Calculated properties

Mg<sub>3</sub>Ga (R-3m) by PET-OMAD-S (machine-learned potential) => volume 20.0 A^3/atom
Ba<sub>2</sub>Bi<sub>2</sub>O<sub>5</sub> (Pnma) by PBEsol => volume 20.9 A^3/atom
BaPtPdIn<sub>2</sub> (P4/nmm) by PET-MAD-S 1.6 (machine-learned potential) => volume 24.6 A^3/atom
MoRh<sub>2</sub> (Pnma) by PET-OMat-S (machine-learned potential) => volume 14.5 A^3/atom
Fr5BrClI3 (Cm) by PET-MAD-S 1.6 (machine-learned potential) => volume 55.2 A^3/atom
Ag<sub>2</sub>Cu<sub>3</sub> (P4/mmm) by MACE-MPA-0 (machine-learned potential) => volume 14.5 A^3/atom
Fe<sub>12</sub>Co<sub>3</sub>Ni (Pm-3m) by EAM (force field) => volume 11.6 A^3/atom
GeSc<sub>2</sub>Te<sub>4</sub> (I-4) by r2SCAN => volume 37.5 A^3/atom
MnAu<sub>2</sub>Zn (Fm-3m) by r2SCAN => volume 16.0 A^3/atom
CsBr<sub>2</sub>F (P4/mmm) by PET-MAD-S 1.6 (machine-learned potential) => volume 33.6 A^3/atom
Sr<sub>2</sub>PdIn<sub>2</sub> (C2/m) by r2SCAN => volume 29.8 A^3/atom
Ca<sub>4</sub>Ga<sub>2</sub>Al (R-3m) by r2SCAN => volume 27.8 A^3/atom